Calculated properties

amorphous In-Zn oxide (In:Zn = 1:1), O atom (neighbours Zn at 1.97 Å (which has 4 O), In at 2.09 Å (4 O), In at 2.16 Å (6 O), Zn at 2.23 Å (4 O); 2.84 Å from the defect) at an O vacancy (charge 0; the missing O was bonded to 3 In; nearest metals In at 2.0 Å, In at 2.3 Å, In at 2.6 Å, Zn at 3.2 Å and Zn at 3.3 Å) by HSE06 ΔSCF on r2SCAN geometries (remark: not checked against measurements; a learned potential made the glass; it may ionize in a larger cell) => core-level O 1s binding-energy shift (relative to its element's mean in the defect-free film) 0.07 eV
amorphous 10:1:1 indium-gallium-zinc oxide, O atom (neighbours In at 2.13 Å (which has 5 O), In at 2.14 Å (5 O), In at 2.29 Å (5 O), In at 2.29 Å (5 O); 2.79 Å from the defect) at an O vacancy (charge +2; the missing O was bonded to 3 In and 1 Zn; nearest metals In at 2.0 Å, Zn at 2.2 Å, In at 2.2 Å, In at 2.9 Å and Zn at 3.1 Å) by HSE06 ΔSCF on r2SCAN geometries (remark: not checked against measurements; a learned potential made the glass; includes a lasting rearrangement of the glass; without the cell's charged background, about 0.2 eV higher per unit of positive charge) => core-level O 1s binding-energy shift (relative to its element's mean in the defect-free film) 0.68 eV
HfO2/SiO2 on Si0.75Ge0.25(001) strained to Si, O atom (bonded to 2 Si at 1.65 to 1.67 Å with an angle of 138°; 2.4 Å from the defect's centre; 0.1 Å into the Si0.75Ge0.25 from the Si0.75Ge0.25/SiO2 interface at the channel's upper face) at a Si dangling bond (backed by one Ge, one O and one Si) with added Br (charge 0; 0.2 Å into the Si0.75Ge0.25 from the Si0.75Ge0.25/SiO2 interface at the channel's upper face) in a stack by r2SCAN ΔSCF on HSE06 geometries (remark: atoms' shifts narrowly missed their lab check; one small model of the interface; the alloy is an ordered stand-in) => core-level O 1s binding-energy shift (relative to the same atom without the defect) 0.16 eV
α-cristobalite SiO2(101) with 4.9 single silanols per nm², O atom (in CH3O3Zn; bonded to O and Zn; accepting an H bond from O) of the adsorbed product of the step O-ZnMe* + O3 → O-Zn(OOOMe)* (earlier: ZnMe2 binds at O-H and loses Me as CH4), coverage 0.61 per nm² by PBEsol ΔSCF on r2SCAN+rVV10 geometries (remark: not checked against measurements; the product may have lower forms; less sure, as electrons probably drifted into a level that the hole pulls down) => core-level O 1s binding-energy shift (relative to O bonded to O in gaseous O3) -3.68 eV
amorphous 1:2:1 indium-gallium-zinc oxide, O atom (neighbours Ga at 1.88 Å (which has 4 O), Zn at 1.98 Å (4 O), Zn at 2.04 Å (4 O), In at 2.48 Å (6 O)), pristine, quenched model 6 by LAK ΔSCF on r2SCAN geometries (remark: not checked against measurements; a learned potential made the glass) => core-level O 1s binding-energy shift (relative to its element's mean in the defect-free film) 0.01 eV
amorphous 4:1:1 indium-gallium-zinc oxide, O atom (neighbours Ga at 1.80 Å (which has 4 O), Ga at 1.91 Å (5 O), In at 2.08 Å (5 O)), pristine, quenched model 6 by r2SCAN ΔSCF (remark: not checked against measurements; a learned potential made the glass) => core-level O 1s binding-energy shift (relative to its element's mean in the defect-free film) 0.45 eV
amorphous Al2O3 on amorphous InGa3Zn2O8, O atom (bonded to 1 Ga at 1.84 Å and 2 Zn at 1.89 to 1.92 Å; 2.7 Å from the defect's centre; 1.4 Å into the amorphous InGa3Zn2O8 from the interface) at a Ga vacancy with added H (charge -2; 1.6 Å into the amorphous InGa3Zn2O8 from the interface) in a stack by r2SCAN ΔSCF on HSE06 geometries (remark: atoms' shifts narrowly missed their lab check; one small model of the interface; includes a wider rearrangement of the stack; atoms move off their sites) => core-level O 1s binding-energy shift (relative to the mean line inside the amorphous InGa3Zn2O8 without the defect) -1.38 eV
a-InZnO (In:Zn = 1:3), O atom (neighbours Zn at 1.93 Å (which has 4 O), Zn at 1.94 Å (4 O), Zn at 1.94 Å (4 O), In at 2.26 Å (6 O)), pristine, quenched model 5 by r2SCAN ΔSCF (remark: not checked against measurements; a learned potential made the glass) => core-level O 1s binding-energy shift (relative to its element's mean in the defect-free film) -0.18 eV
amorphous Al2O3 on amorphous InGaZn4O7, O atom (bonded to 3 Zn at 1.84 to 2.28 Å and 1 In at 2.20 Å; 2.6 Å from the defect's centre; 2.8 Å into the amorphous InGaZn4O7 from the interface) at an O vacancy (charge +2; 2.2 Å into the amorphous InGaZn4O7 from the interface) in a stack by PBEsol ΔSCF on HSE06 geometries (remark: atoms' shifts narrowly missed their lab check; one small model of the interface) => core-level O 1s binding-energy shift (relative to the mean line inside the amorphous InGaZn4O7 without the defect) 0.65 eV, initial-state part of the O 1s shift (relative to the mean line inside the amorphous InGaZn4O7 without the defect) 0.56 eV, final-state (screening) part of the O 1s shift (relative to the mean line inside the amorphous InGaZn4O7 without the defect) 0.09 eV
amorphous Ga2O3 (a-Ga2O3), O atom (neighbours Ga at 1.86 Å (which has 4 O), Ga at 1.87 Å (4 O), Ga at 1.92 Å (4 O); 2.36 Å from the defect) at an O vacancy (charge 0; the missing O was bonded to 3 Ga; nearest metals Ga at 1.6 Å, Ga at 1.8 Å, Ga at 2.1 Å, Ga at 3.1 Å and Ga at 3.3 Å) by HSE06 ΔSCF on r2SCAN geometries (remark: not checked against measurements; a learned potential made the glass) => core-level O 1s binding-energy shift (relative to its element's mean in the defect-free film) 0.06 eV
amorphous In-Ga-Zn oxide (In:Ga:Zn = 3:1:1), O atom (of a hydroxyl; neighbours In at 2.10 Å (which has 5 O), Zn at 2.24 Å (4 O), In at 2.28 Å (6 O); H at 0.975 Å; 0.97 Å from the defect) at interstitial H (charge -1; as a hydroxyl; nearest metals Ga at 2.5 Å, In at 2.6 Å, In at 2.7 Å, Zn at 2.8 Å and In at 2.8 Å) by r2SCAN ΔSCF (remark: a learned potential made the glass; it may ionize in a larger cell; metals trap two of the electrons, and in HSE06 such forms are almost never as stable as charge +1; without the cell's charged background, about 0.2 eV higher per unit of positive charge) => core-level O 1s binding-energy shift (relative to its element's mean in the defect-free film) 0.97 eV
Ge(100)-2×1 surface saturated with H–Ge–Ge–OH dimers, all oriented the same way within a row, O atom (in O2; bonded to O, and to Ge of the surface; one of 2 alike) of reacted O2 (inserted into a surface Ge-Ge bond), 0.78 nm⁻² coverage by r2SCAN ΔSCF on r2SCAN+rVV10 geometries (remark: not checked against measurements; other products may be lower; less sure, as electrons probably drifted into a level that the hole pulls down) => core-level O 1s binding-energy shift (relative to O bonded to 2 H in gaseous H2O) -3.89 eV, final-state (screening) part of the O 1s shift (relative to O bonded to 2 H in gaseous H2O) -5.07 eV